* cubic AsTe (space group Fm-3m, #225): r2SCAN meta-GGA lattice parameter a 5.899 Å, theoretical density 6.552 g/cm³, mean nearest-neighbour distance 2.950 Å, closest interatomic contact involving tellurium 2.950 Å